DFT results

At the r2SCAN level, a Zn atom (bonded to 4 O; to 5 O without the defect; 3.71 Å from the defect) at an O vacancy holding one H (charge +1; as H on metal; the missing O was bonded to 1 In, 1 Ga and 2 Zn; nearest metals Ga at 1.9 Å, In at 2.2 Å, Zn at 2.3 Å, Zn at 2.5 Å and Zn at 3.6 Å) in a-InGaZnO4 obtained at a quenching rate of 270 K ps⁻¹ (remark: not checked against measurements; a learned potential made the glass; includes a lasting rearrangement of the glass; without the cell's charged background, about 0.2 eV higher per unit of positive charge; with the core hole its sign may differ) shows a ΔEB(Zn 1s, initial state) with respect to the pristine-film Zn average of 0.36 eV and a Zn 1s binding energy shift in the initial-state approximation, relative to the same atom without the defect of 0.09 eV.
At the r2SCAN level, a Zn atom (bonded to 4 O; 3.98 Å from the defect) at an O vacancy (charge 0; the missing O was bonded to 2 In and 2 Zn; nearest metals Zn at 1.6 Å, In at 2.0 Å, Zn at 2.1 Å, In at 2.3 Å and Zn at 3.4 Å) in amorphous In-Zn oxide (In:Zn = 1:1) (remark: not checked against measurements; a learned potential made the glass; it may ionize in a larger cell; with the core hole its sign may differ) shows a ΔEB(Zn 1s, initial state) with respect to the pristine-film Zn average of 0.13 eV and a Zn 1s binding energy shift in the initial-state approximation, relative to the same atom without the defect of 0.02 eV.
At the r2SCAN level, a Zn atom (bonded to 3 O; 2.79 Å from the defect) at interstitial H (charge +1; as a hydroxyl; nearest metals Ga at 2.4 Å, Zn at 2.6 Å, Zn at 2.7 Å, Zn at 2.8 Å and Ga at 3.2 Å) in amorphous InGaZnO_x (In/Ga/Zn molar ratio 1/3/6) (remark: not checked against measurements; a learned potential made the glass; without the cell's charged background, about 0.2 eV higher per unit of positive charge; with the core hole its sign may differ) shows a ΔEB(Zn 1s, initial state) with respect to the pristine-film Zn average of 0.69 eV and a Zn 1s binding energy shift in the initial-state approximation, relative to the same atom without the defect of 0.41 eV.
According to r2SCAN, a Zn atom (bonded to 4 O and 1 H; to 5 O without the defect; 1.72 Å from the defect) at an O vacancy holding two H (charge 0; as two H on metals; the missing O was bonded to 2 In and 2 Zn; nearest metals Zn at 1.9 Å, Zn at 2.3 Å, In at 2.4 Å, In at 2.6 Å and Zn at 2.7 Å) in amorphous indium-zinc oxide (1:3 In:Zn) (remark: not checked against measurements; a learned potential made the glass; includes a lasting rearrangement of the glass; with the core hole its sign may differ) has a ΔEB(Zn 1s, initial state) with respect to the pristine-film Zn average of 0.44 eV and a Zn 1s binding energy shift in the initial-state approximation, relative to the same atom without the defect of 0.24 eV.
According to r2SCAN, a Zn atom (bonded to 4 O; 2.62 Å from the defect) at interstitial H (charge +1; as a hydroxyl; nearest metals Zn at 2.4 Å, Zn at 2.5 Å, Zn at 2.5 Å, Zn at 2.6 Å and Zn at 2.6 Å) in amorphous Ga-Zn oxide (Ga:Zn = 1:5) (remark: not checked against measurements; a learned potential made the glass; without the cell's charged background, about 0.2 eV higher per unit of positive charge; with the core hole its sign may differ) has a ΔEB(Zn 1s, initial state) with respect to the pristine-film Zn average of -0.17 eV and a Zn 1s binding energy shift in the initial-state approximation, relative to the same atom without the defect of 0.12 eV.
According to r2SCAN, a Zn atom (with a share of the trapped electrons; neighbours O at 2.00, 2.01 and 2.03 Å; nearest metal Zn at 2.58 Å; 3.85 Å from the defect) at interstitial H (charge -1; as a hydroxyl; nearest metals Zn at 2.5 Å, In at 2.5 Å, Zn at 2.6 Å, Zn at 2.6 Å and In at 2.7 Å) in amorphous In-Ga-Zn oxide (In:Ga:Zn = 1:1:4) (remark: not checked against measurements; a learned potential made the glass; it may ionize in a larger cell; metals trap two of the electrons, and in HSE06 such forms are almost never as stable as charge +1; includes a lasting rearrangement of the glass; without the cell's charged background, about 0.2 eV higher per unit of positive charge; with the core hole its sign may differ) has a ΔEB(Zn 1s, initial state) with respect to the pristine-film Zn average of 0.73 eV and a Zn 1s binding energy shift in the initial-state approximation, relative to the same atom without the defect of 0.56 eV.